SiHCl on Si-terminated CoSi2(111) by rev-vdW-DF2 (remark: some starts fell apart, so it may be short-lived) => shortest bond from adsorbate Si to surface Co 2.25 Å, shortest bond from adsorbate Si to surface Si 2.43 Å, Si-H bond length within the adsorbate 1.49 Å, Si-Cl bond length within the adsorbate 2.08 Å